compound, symmetry, system, method, remark, result
Zr4V8W4C7N, "Fmm2, orthorhombic", -, MACE-MPA-0 (machine-learned potential), -, volume 12.5 Å³ per atom
Au8Ag3In2, "Cmmm, orthorhombic", "neutral antisite Au on the Ag sublattice (AuAg) (12-fold site), 26-atom cell, from the pure elements", rev-vdW-DF2, doubtful: it includes the strain energy of another functional's geometry, formation energy 0.07 eV
SrNiF4, -, "(010)-oriented film, about 7 Å thick (on the ordered crystal's own axes), with Br for the outermost F", PBEsol+DMFT, -, largest lasting moment of a d shell in the paramagnet 1.913 μB; largest instantaneous moment of a d shell 1.936 μB
CaPtSi, "P2_13, cubic", "Sn-for-Si substitution (SnSi), 1 in 16", mBEEF, -, density of states within about 0.4 eV of the Fermi level 0.290 states/eV per atom
BeCd3Te4, "P-43m, cubic", -, DFT-LDA, -, volume 29.4 Å³ per atom
CrAl8, I4/mmm, "(001) surface, 7.8 Å film", DFT (PBEsol), -, work function 4.39 eV
InAlPSb, P3m1, "neutral Sb-on-P antisite, 36-atom cell", DFT (PBEsol), -, density of states within about 0.4 eV of the Fermi level 0.122 states/eV per atom
Cd5S3Se2, "C2, monoclinic", "Ag-for-Cd substitution (AgCd) (site 1 of 3), 1 in 15", DFT (r2SCAN), -, lattice constant a 13.32 Å; lattice constant b 5.939 Å; lattice constant c 9.445 Å; mean distance from the doped site to its 4 nearest neighbours 2.571 Å; change in volume per atom -0.607 %
Hf2Te3Se5, "Pm, monoclinic", -, PET-OMAD-S (machine-learned potential), -, formation energy -0.72 eV per atom
Cu2SiSeTe2 (110) surface, "Cmc2_1, orthorhombic", 12.1 Å film, LAK, -, ionization potential 4.90 eV
B3P2As (11-20) surface, "P3m1, trigonal", 9.8 Å film, DFT-LDA, -, ionization potential 5.59 eV
HfVS2Se2, "Pm, monoclinic", "freestanding sheet, 1 layer", rVV10, -, cleavage energy 0.43 J/m²
YZrCu2Ga2 (11-20) surface, "P-6m2, hexagonal", 6.4 Å film, DFT (r2SCAN), -, mean distance to the nearest neighbour 2.603 Å; distance between the film's outermost nuclei 4.483 Å; shortest distance between two atoms 2.457 Å
BiInO3 (001) surface, "Pnma, orthorhombic", 5.6 Å film, DFT (r2SCAN), -, surface energy 0.56 J/m²
MgCN2 (10-10) surface, "R-3m, rhombohedral", 7.5 Å film, DFT (r2SCAN), -, calculated smallest direct gap 0.263 eV
In2Te (100) surface, "C2/m, monoclinic", 12.9 Å film, optB88-vdW, -, work function 4.53 eV